First-principles data

When the Hf–Zn complex (Hf_In–Zn_In) in bixbyite indium oxide (Ia-3) (charge +1, spin 1/2, on the In site with 6 O at a mean 2.19 Å and the In site with 6 O at a mean 2.19 Å, about C1 symmetry, nucleus: In with 6 O at 2.16 to 2.24 Å, 2.24 Å from the atom with the most spin) is calculated with HSE (remark: a lower, rearranged state exists; the isotropic part lacks core polarization), the ¹¹⁵In hyperfine A-tensor eigenvalue with the smallest absolute value is -71.2 MHz, the ¹¹⁵In A-tensor principal component (middle in magnitude) is -72.4 MHz and the ¹¹⁵In hyperfine A-tensor eigenvalue with the largest absolute value is -74.6 MHz.